Calculated properties

monoclinic ordered Ba1.5Ca0.5LaNbO6 [Pm] / r2SCAN meta-GGA (remark: doubtful: the cell and its end members may not have kept one structure) / excess enthalpy over a mechanical mixture of C2/m Ba2LaNbO6 and C2/m Ca2LaNbO6 20.04 meV atom⁻¹